DFT results

## MoNiB2 [No. 11]
r²SCAN results
minimum B–B interatomic distance: 1.73 Å
nearest-neighbour bond length d(Ni–B): 1.97 Å
nearest-neighbour bond length d(Mo–B): 2.41 Å